Ca2AsCl (C2/c) / r2SCAN+rVV10 / energy above hull (E_hull): 10 meV atom⁻¹ / cohesive energy (E_coh): 4.17 eV per atom / volumetric mass density: 3.06 g/cc
Ag8 In3 Sr1 (R3m) / r2SCAN / intensity reflection coefficient at 450 nm: 68 % / intensity reflection coefficient at 550 nm: 74 % / intensity reflection coefficient at 633 nm: 75 % / intensity reflection coefficient at 650 nm: 74 %